First-principles data

hexagonal YAlSn (P6̄m2, No. 187) by PET-OMat-S (machine-learned potential) → elastic stiffness constant C44 34.41 GPa, Poisson's ratio (Hill) 0.337, longitudinal sound speed in the polycrystalline material 4.258 km s⁻¹, isotropic aggregate VS 2.110 km s⁻¹, Debye temperature derived from elastic moduli 244.5 K
tetragonal FeCo₂In₄ (I4/mmm, No. 139) by MACE-MPA-0 (machine-learned potential) → elastic stiffness constant C44 57.59 GPa, Poisson's ratio (Hill) 0.297, longitudinal sound speed in the polycrystalline material 4.223 km s⁻¹, isotropic aggregate VS 2.271 km s⁻¹, Debye temperature derived from elastic moduli 290.9 K
tetragonal NbZrAg (I4mm, No. 107) by DFT-PBEsol → elastic stiffness constant C44 53.86 GPa, Drude ħω_p (rms average over x, y and z) 4.774 eV, ab-plane unscreened plasma frequency 4.674 eV, Drude ħω_p (c-axis component) 4.970 eV, orientationally averaged ρλ figure of merit 12.07 10⁻¹⁶ Ω m², ρ0λ within the basal plane 11.68 10⁻¹⁶ Ω m²
tetragonal AuBiOTe (P4/nmm, No. 129) by MACE-MPA-0 (machine-learned potential) → elastic stiffness constant C44 18.93 GPa, Poisson's ratio (Hill) 0.348, longitudinal sound speed in the polycrystalline material 3.080 km s⁻¹, isotropic aggregate VS 1.487 km s⁻¹, Debye temperature derived from elastic moduli 178.6 K
rhombohedral RbIF₆ (R3̄m, No. 166) by PET-MAD-S 1.6 (machine-learned potential) → elastic stiffness constant C44 6.25 GPa, Poisson's ratio (Hill) 0.254, longitudinal sound speed in the polycrystalline material 2.846 km s⁻¹, isotropic aggregate VS 1.634 km s⁻¹, Debye temperature derived from elastic moduli 208.1 K
Ta2HfW5 (P-4m2) by SevenNet-l3i5 (machine-learned potential) → elastic stiffness constant C44 49.44 GPa, Poisson's ratio (Hill) 0.414, longitudinal sound speed in the polycrystalline material 4.265 km s⁻¹, isotropic aggregate VS 1.630 km s⁻¹, Debye temperature derived from elastic moduli 213.8 K
BaZn2Al2 (P4/mmm) by MACE-MPA-0 (machine-learned potential) → elastic stiffness constant C44 40.06 GPa, Poisson's ratio (Hill) 0.244, longitudinal sound speed in the polycrystalline material 4.308 km s⁻¹, isotropic aggregate VS 2.505 km s⁻¹, Debye temperature derived from elastic moduli 292.2 K
VNi2Si2 (I4/mmm) by PET-OMat-S (machine-learned potential) → elastic stiffness constant C44 50.95 GPa, Poisson's ratio (Hill) 0.376
rhombohedral MoGeO₂ (R3̄m, No. 166) by SevenNet-0 (machine-learned potential) (remark: doubtful: it relaxed to a cell whose proportions differ from the given one's by over 8%) → elastic stiffness constant C44 33.24 GPa, Poisson's ratio (Hill) 0.294, longitudinal sound speed in the polycrystalline material 4.618 km s⁻¹, isotropic aggregate VS 2.492 km s⁻¹, Debye temperature derived from elastic moduli 345.1 K
Be2SnGeP4 (I-4) by PET-OMAD-S (machine-learned potential) → elastic stiffness constant C44 62.65 GPa, Poisson's ratio (Hill) 0.240, longitudinal sound speed in the polycrystalline material 6.237 km s⁻¹, isotropic aggregate VS 3.646 km s⁻¹, Debye temperature derived from elastic moduli 456.0 K
trigonal Zr₆CO₂ (P3̄1m, No. 162) by MACE-MPA-0 (machine-learned potential) → elastic stiffness constant C44 65.42 GPa, Poisson's ratio (Hill) 0.318, longitudinal sound speed in the polycrystalline material 6.191 km s⁻¹, isotropic aggregate VS 3.197 km s⁻¹, Debye temperature derived from elastic moduli 418.8 K
hexagonal Ti₆CSb₂ (P6̄2m, No. 189) by SevenNet-l3i5 (machine-learned potential) → elastic stiffness constant C44 82.87 GPa, Poisson's ratio (Hill) 0.335, longitudinal sound speed in the polycrystalline material 5.844 km s⁻¹, isotropic aggregate VS 2.908 km s⁻¹, Debye temperature derived from elastic moduli 383.0 K
cubic FeCoAl₂ (Fm3̄m, No. 225), under 5 GPa pressure by DFT-PBEsol → elastic stiffness constant C44 163.8 GPa, Poisson's ratio (Hill) 0.238, longitudinal sound speed in the polycrystalline material 7.936 km s⁻¹, isotropic aggregate VS 4.654 km s⁻¹, Debye temperature derived from elastic moduli 689.4 K
tetragonal Ag₂InBO₄ (I4̄, No. 82) by SevenNet-0 (machine-learned potential) (remark: doubtful: the cell is unstable against strain in DFT) → elastic stiffness constant C44 5.62 GPa, Poisson's ratio (Hill) 0.459, longitudinal sound speed in the polycrystalline material 4.511 km s⁻¹, isotropic aggregate VS 1.236 km s⁻¹, Debye temperature derived from elastic moduli 178.5 K
Cs2Na2SeIBr (I4mm) by MACE-MPA-0 (machine-learned potential) → elastic stiffness constant C44 1.81 GPa, Poisson's ratio (Hill) 0.282, longitudinal sound speed in the polycrystalline material 2.091 km s⁻¹, isotropic aggregate VS 1.152 km s⁻¹, Debye temperature derived from elastic moduli 107.0 K
ZrTa3Cr8 (P-4m2) by PET-OMat-S (machine-learned potential) → elastic stiffness constant C44 84.25 GPa, Poisson's ratio (Hill) 0.348, longitudinal sound speed in the polycrystalline material 5.661 km s⁻¹, isotropic aggregate VS 2.735 km s⁻¹, Debye temperature derived from elastic moduli 378.5 K
BaMg2S3 (P-3m1) by PET-MAD-S 1.6 (machine-learned potential) → elastic stiffness constant C44 42.25 GPa, Poisson's ratio (Hill) 0.257, longitudinal sound speed in the polycrystalline material 5.603 km s⁻¹, isotropic aggregate VS 3.203 km s⁻¹, Debye temperature derived from elastic moduli 377.6 K
hexagonal SrPt₂Hg₃ (P6/mmm, No. 191) by SevenNet-l3i5 (machine-learned potential) → elastic stiffness constant C44 27.85 GPa, Poisson's ratio (Hill) 0.378, longitudinal sound speed in the polycrystalline material 2.860 km s⁻¹, isotropic aggregate VS 1.265 km s⁻¹, Debye temperature derived from elastic moduli 149.1 K
LuScAs2O8 (I-4m2) by MACE-MPA-0 (machine-learned potential) → elastic stiffness constant C44 70.37 GPa, Poisson's ratio (Hill) 0.302, longitudinal sound speed in the polycrystalline material 6.449 km s⁻¹, isotropic aggregate VS 3.437 km s⁻¹, Debye temperature derived from elastic moduli 492.1 K
rhombohedral Ni₃Zn₃Si (R3̄m, No. 166) by PET-OMat-S (machine-learned potential) → elastic stiffness constant C44 43.53 GPa, Poisson's ratio (Hill) 0.357, longitudinal sound speed in the polycrystalline material 5.173 km s⁻¹, isotropic aggregate VS 2.437 km s⁻¹, Debye temperature derived from elastic moduli 347.1 K
Ag2CuAl4 (P4/mmm) by PET-MAD-S 1.6 (machine-learned potential) → elastic stiffness constant C44 48.82 GPa, Poisson's ratio (Hill) 0.366, longitudinal sound speed in the polycrystalline material 4.947 km s⁻¹, isotropic aggregate VS 2.272 km s⁻¹, Debye temperature derived from elastic moduli 300.6 K
V4RhAu3 (I4/mmm) by SevenNet-0 (machine-learned potential) → elastic stiffness constant C44 58.17 GPa, Poisson's ratio (Hill) 0.391, longitudinal sound speed in the polycrystalline material 4.190 km s⁻¹, isotropic aggregate VS 1.772 km s⁻¹, Debye temperature derived from elastic moduli 240.7 K
tetragonal Pb₂In₂O₅ (P4/mmm, No. 123) by DFT (LDA) → elastic stiffness constant C44 23.11 GPa
tetragonal NbTi₅C₃N₃ (P4mm, No. 99) by PET-MAD-S 1.6 (machine-learned potential) → elastic stiffness constant C44 144.9 GPa, Poisson's ratio (Hill) 0.230, longitudinal sound speed in the polycrystalline material 9.323 km s⁻¹, isotropic aggregate VS 5.523 km s⁻¹, Debye temperature derived from elastic moduli 842.7 K